transition-state theory on HSE06-D3(BJ)//r2SCAN+rVV10 gives the reaction C2F3O2* + H* → CF3COOH at a full inhibitor layer of CF3COOH (bound by CF3COOH + OH* → C2O2F3* + H2O; 3.6 per nm²) on amorphous Al2O3 film surface with an areal OH density of 7.2/nm² (cell footprint 1.11 nm²) (remark: r2SCAN+rVV10 missed its lab check on layers' densities and losses; one patch of a glass that a learned potential made; the slab has a lower form) an Arrhenius parameter E_a for the forward rate constant at 250 °C of 0.82 eV, a log10 of the first-order rate constant of the forward reaction in s⁻¹ at 250 °C of 5.3, a log10 of the backward rate constant (s⁻¹) at 250 °C of 12.6, an E_A (Arrhenius) for volatile product desorption at 250 °C of 0.68 eV and a log10 of the rate coefficient for desorption of the gaseous product in s⁻¹ at 250 °C of 10.9. transition-state theory on r2SCAN+rVV10 predicts that the reaction C2H5S* + H* → EtSH at a full inhibitor layer of ethanethiol (bound by EtSH + OH* → C2H5S* + H2O; 3.3 per nm²) on amorphous HfO2 film surface with an areal OH density of 6.7/nm² (cell footprint 1.19 nm²) (remark: this method missed its lab check on layers' densities and losses; one patch of a glass that a learned potential made; the reference surface relaxed to a lower form) has an Arrhenius parameter E_a for the forward rate constant at 250 °C of 0.72 eV, a logarithmic forward prefactor log10(ν_f/s⁻¹) at 250 °C of 12.6, a log10 of the first-order rate constant of the forward reaction in s⁻¹ at 250 °C of 5.6, a log10 of the backward rate constant (s⁻¹) at 250 °C of 12.5, an E_A (Arrhenius) for volatile product desorption at 250 °C of 1.44 eV and a lg(A/s⁻¹), desorption of the gaseous product, T = 250 °C of 17.3.